{"formula": "Ir", "sg": "Fm-3m", "case": "in tension along [210], other stresses relaxed", "xc": "RPBE", "true tensile stress σ at ε = 1% [GPa]": 4.81, "true tensile stress σ at ε = 2.5% [GPa]": 11.4, "true tensile stress σ at ε = 5% [GPa]": 20.3, "true tensile stress σ at ε = 7.5% [GPa]": 26.6}